At the HSE level, C14H32Gd2O28 (P-1) shows a calculated VBM–CBM gap of 5.69 eV.
At the r2SCAN+rVV10 level, Cs$_{3}$PaSc$_{3}$Se$_{8}$ (No. 166) shows an electron effective mass of 0.71 m_0.
At the r²SCAN level, AgLaNiP$_{2}$ (No. 129) shows a formation energy per atom of -0.93 eV per atom.
According to HSE, AgBi6O4(AsO4)4 (P-1) has a calculated VBM–CBM gap of 1.89 eV.